Calculated properties

crystal, symmetry, case, method, atomic volume [Å³/atom]
ZnMgO2, R3m, +2.4% axial strain in the [11-20] direction, PET-OMat-S (machine-learned potential), 12.4
ZnCdSe2, R3m, -, PBEsol, 25.3
Ta2Zr, Fmmm, -, PET-OMAD-S (machine-learned potential), 18.8
MgGeN2, P3m1, ε_biax = -2.25% in the (0001) plane, LDA, 11.3
HgBa2H6, I4/mmm, -, PET-OMAD-S (machine-learned potential), 14.3
zinc-blende BiGa, -, +0.8% axial strain in the [001] direction, r²SCAN, 32.2
Cu3Ni, Pmmm, ε_biax = -3.6% in the (001) plane, MEAM (force field), 11.2
Zr2PbSrO6, P4/mmm, -, r²SCAN, 14.3
Pd2PSb2Br, P21, -, PET-OMat-S (machine-learned potential), 21.7
PtCu, Pm-3m, -, MEAM (force field), 12.9
Na2FBr, Pmmn, -2.4% biaxial strain in the (100) plane, PBE, 19.5
In2Pd3, R-3m, -, PET-OMat-S (machine-learned potential), 17.9